DFT results

## the gas-phase dissociative ionization e⁻ + GeOCl2 → GeOCl + Cl⁺ + 2 e⁻
B2GP-PLYP-D3(BJ)//ωB97X-D3(BJ) results
remark: not checked against measurements
thermodynamic threshold energy at 0 K: 16.40 eV